Calculated properties

PET-OMat-S (machine-learned potential) run on TaNb2Mo5 (I4/mmm), (001) biaxial strain, ε = -1% finished: mean atomic volume = 16.4 A^3/atom
DFT-PBEsol run on W3VSi4 (Pmmm) finished: mean atomic volume = 13.8 A^3/atom
MS1 run on TaSi2C3 (P3m1) finished: mean atomic volume = 11.7 A^3/atom
AM05 run on Sn3Ge4C (P3m1), at 6 GPa finished: mean atomic volume = 22.2 A^3/atom